Computed values

1. orthorhombic dimolybdenum carbide, (1 1 0)-oriented surface, t_film = 11.1 Å: hybrid DFT (HSE06) WF 3.82 eV [observed: Mo2C (phase not stated): work function = 4.74 eV]
2. LaYAgAl [F4̄3m, no. 216], (1 1 0)-oriented surface, t_film = 7.8 Å: DFT-PBEsol (remark: doubtful: the cell's symmetry or starting geometry may have kept it from a lower structure) WF 3.39 eV
3. ScCo₆Ge₆ [P6/mmm, no. 191], (101̄1)-oriented surface, t_film = 7.5 Å: DFT (LDA) WF 4.88 eV
4. Co₂Pt₆Ni [Fmmm, no. 69], (0 1 0)-oriented surface, t_film = 11.2 Å: DFT-PBEsol WF 5.55 eV
5. FePd₈ [I4/mmm, no. 139], (1 1 0)-oriented surface, t_film = 11.6 Å: hybrid DFT (HSE06) WF 4.90 eV
6. RuIr₃ [Pm3̄m, no. 221], (1 1 1)-oriented surface, t_film = 11.0 Å: r²SCAN+SOC WF 5.38 eV
7. TiTa₆Nb₂ [P3̄m1, no. 164], (0001)-oriented surface, t_film = 17.0 Å: DFT-PBEsol WF 3.94 eV
8. LaRhGe [I4₁md, no. 109], (1 0 0)-oriented surface, t_film = 8.7 Å: DFT (r2SCAN) WF 3.19 eV
9. Nb₅Ru₃ [P4/mmm, no. 123], (1 1 0)-oriented surface, t_film = 11.2 Å: DFT-PBEsol WF 4.36 eV
10. RuIr₄ [I4/m, no. 87], (1 0 0)-oriented surface, t_film = 9.0 Å: MGGAC WF 5.09 eV
11. LaHfRh2 [P4/mmm], (110) surface, 6.9 Å film: DFT-PBEsol WF 3.33 eV
12. VW2Cr3 [P4/mmm], (101) surface, 11.2 Å film: OFR2 WF 3.96 eV
13. ZrSi2-type hafnium digermanide, (1 1 0)-oriented surface, t_film = 14.7 Å: DFT-PBEsol WF 3.41 eV
14. Pd₂AuCu₃ [P4/mmm, no. 123], (1 1 0)-oriented surface, t_film = 8.6 Å: HSE12s (remark: doubtful) WF 4.80 eV
15. YIr₃ [C2/m, no. 12], (1 0 0)-oriented surface, t_film = 4.3 Å: vdW-DF-cx WF 3.91 eV
16. AuIn [Cmcm, no. 63], (0 0 1)-oriented surface, t_film = 10.7 Å: hybrid DFT (HSE06) WF 4.34 eV